## LiV2O4 (space group P2/m, #10)
DFT-r2SCAN results
remark: doubtful: it includes the strain energy of another functional's geometry
E − E(P21/m): 3.74 meV atom⁻¹

## NiO, sheet, using the SnO cell parameters
DFT-PBEsol results
mean nearest-neighbour (NN) spacing: 1.781 Å
distance between the outermost atomic planes: 1.539 Å
mean distance d_avg of the 3 nearest atoms from the Ni site: 1.798 Å

## Ga3AlP3As (space group Cm, #8), (001) in-plane biaxial strain of +3%
DFT-PBE results
maximum distance from P to its first-shell neighbors: 2.442 Å
lattice strain perpendicular to the (001) planes: -2.011 %

## TiS2 (space group P-3m1, #164)
optB88-vdW results
remark: without LO-TO splitting
highest Γ-point phonon frequency: 361 cm⁻¹